As measured, Zn (P63/mmc) has a work function of 4.31 eV (293 K, photoelectric threshold). When the (001) facet of face-centered cubic Zn (3.8 Å thick film) is calculated with DFT-PBEsol, the work function Φ is 4.20 eV.